DFT results

crystal & symmetry & system & functional & remark & result & experiment \\
\hline
Mg2PdHg & Fm-3m & - & r2SCAN & - & volume per atom 18 A^3/atom & - \\
CaBiO2Br & I4mm & - & r2SCAN & - & E_f -2.1 eV/atom & - \\
PtGaSi & F-43m & - & PBEsol & - & total magnetic moment per atom 0.0 Bohr magnetons per atom & - \\
ordered Mg0.5Zn0.5S & I-42d & - & HSE06 & - & computed minimum direct energy gap 3.94 eV & - \\
K4HgAs2 & R-3m & - & derived from G₀W₀@r²SCAN (with r²SCAN's spin-orbit coupling added) & - & computed absolute deviation of the G0W0 bandgap with spin-orbit coupling from 2.3 eV 0.43 eV & - \\
tetragonal BiOI & P4/nmm & - & r²SCAN+rVV10 & - & effective hole mass mh* along the direction of largest mass 8.50 m0; energy separation to the next band at the valence band maximum 0.17 eV; smallest vertical gap to the next band up among states near the conduction band edge 0.63 eV; minimum splitting between the top two valence bands near the VBM 0.00 eV; mean valence-band hole mass parallel to the layers 0.51 m0 & - \\
NaSbBr2F2 & C2/c & - & r2SCAN & - & E_f -1.9 eV/atom & - \\
NbNiP8 & P-31c & wavelength: 633, thickness: 10 & PBEsol & - & volume-normalized absorption cross-section of a small spherical particle in water, averaged over λ = 400–700 nm 10.7 μm² per μm³; volume-normalized absorption cross-section of a small spherical particle in water, averaged over λ = 700–1350 nm 4.0 μm² per μm³; mean imaginary relative permittivity ε″ due to interband transitions in the 800–2500 nm range 40.6 & - \\
CdInTe2 & I-42m & - & r²SCAN+rVV10 & - & computed bandgap 0.0 eV & - \\
KNaCdO2 & C2/c & - & DD-r²SCANH with spin-orbit coupling & - & computed bandgap 3.8 eV & - \\
Cs2GaIBr6 & C2/c & - & r²SCAN+rVV10 & - & bulk elastic modulus 12 GPa & - \\
half-Heusler LiMgAs & - & - & r²SCAN+rVV10 & - & εs 11 & - \\
ScAl2C2 & P-3m1 & - & r2SCAN & - & mass per unit volume 3.51 g/cm^3; formation energy ΔEcp relative to the most competing phases 90 meV per atom; cohesive energy Ec 5.73 eV/atom & - \\
K2Sn2BiAs & Pmn21 & - & HSE06 with spin-orbit coupling & - & energy gap Eg from the HSE06 hybrid functional with spin–orbit interaction 0.25 eV; HSE06 spin splitting at the valence band maximum 159 meV; HSE06 valence-band-edge Rashba constant 3.68 eV Å; fraction of the valence-band-edge spin texture along a single axis (HSE06) 100 %; HSE06 overall share of valence-band-edge spins along a single axis 85 %; CBM spin splitting (HSE06) 36 meV & - \\
TiGeO4 & I-4m2 & - & r2SCAN & - & E_f -2.5 eV/atom & - \\
Li2HgGeSe4 & I-42m & - & r²SCAN with spin-orbit coupling & - & valley splitting at the valence band maximum (r2SCAN) 0.000 meV & - \\
Na3TbHg2Pb2 & Fmm2 & - & r2SCAN & - & E_f -0.4 eV/atom & - \\
Ba2Cu2Se & R-3m & - & linear response in PBEsol & - & EPC constant λ 0.29 & - \\
NdTaO4 & P21 & - & r2SCAN & - & mass per unit volume 8.07 g/cm^3; formation energy ΔEcp relative to the most competing phases 24 meV per atom & - \\
WSCl4 & P-1 & - & r²SCAN+rVV10 & - & total magnetic moment per atom 0.0 Bohr magnetons per atom & - \\
BaAl2O(BO3)2 & R32 & - & r2SCAN & - & volume per atom 15 A^3/atom & - \\
ThCr2Si2-type YIr2Si2 & - & - & r2SCAN & - & mass per unit volume 10.73 g/cm^3; cohesive energy Ec 6.72 eV/atom; DOS at EF 0.351 per eV per atom & - \\
ZnAl3ZrN5 & R3m & - & HSE06 & - & computed bandgap 2.5 eV & - \\
W4Tc & I4/m & - & PBE & - & mass per unit volume 17.49 g/cm^3; formation energy ΔEcp relative to the most competing phases 37 meV per atom; cohesive energy Ec 8.06 eV/atom; DOS at EF 0.72 per eV per atom & - \\
La6SnSb & Fm-3m & - & r²SCAN+rVV10 & - & E_f -0.7 eV/atom & - \\
ordered InGe0.5Si0.5O3 & P312 & - & HSE06 & - & formation energy ΔEcp relative to the most competing phases 45 meV per atom & - \\
AgLuS2 & I41md & element: Ag & PET-MAD, harmonic (on a structure that the potential relaxed and DFT didn't) & - & MLIP-predicted lowest ω_opt(Γ) (< 0 if imaginary) 20 cm⁻¹; highest Γ-point phonon frequency without LO-TO splitting (machine-learning potential) 290 cm⁻¹; lowest vibrational wavenumber among modes that double the unit cell (machine-learned force field, negative when imaginary) 18 cm⁻¹; maximum phonon frequency (machine-learning potential) 350 cm⁻¹ & - \\
Na2CuP & Cmcm & gap: own, wavelength: 589, thickness: 500 & r²SCAN+rVV10 with independent particles and r²SCAN+rVV10's gap, where absorption reaches 1 per μm & by direct transitions alone, 0.44 eV above the indirect gap & absorption onset (α = 1 μm⁻¹) 1.23 eV & - \\
Ca3PbN & Pnma & - & r²SCAN+rVV10 & - & ratio of the largest to the intermediate principal plasma frequency 13.1 & - \\
CsBe4(BO3)3 & Pnma & - & r2SCAN & - & mass per unit volume 3.17 g/cm^3; formation energy ΔEcp relative to the most competing phases -5 meV per atom; cohesive energy Ec 6.31 eV/atom & density 3.176 g/cm³ (calculated from X-ray cell, X-ray diffraction) \\
Li2CdSiO4 & I-42m & - & r2SCAN & - & hydrostatic piezoelectric coefficient dh 0.0 pC/N; largest shear piezoelectric strain constant 18.2 pC/N; max. thickness-shear k² 13.5 % & - \\
Na2AgBi & Cmcm & - & r²SCAN+rVV10 & - & E_f -0.3 eV/atom & - \\